amorphous InGaZnO₄ with a low mass density of 5.24 g cm⁻³, In atom (bonded to 4 O; to 5 O without the defect; 3.79 Å from the defect) at an O vacancy holding one H (charge +1; as H on metal; the missing O was bonded to 1 In, 1 Ga and 1 Zn; nearest metals Ga at 1.6 Å, Zn at 2.1 Å, In at 2.5 Å, Zn at 3.0 Å and In at 3.6 Å) by r2SCAN meta-GGA (remark: such values missed their lab check, which had only other elements; a learned potential made the glass) → C_Q (e²qQ/h) of ¹¹⁵In 216 MHz, quadrupole asymmetry parameter η 0.62